First-principles data

W2S3Se, sheet, -1.5% uniaxial strain along a shortest lattice vector / DFT-LDA (remark: doubtful) / electron affinity: 3.70 eV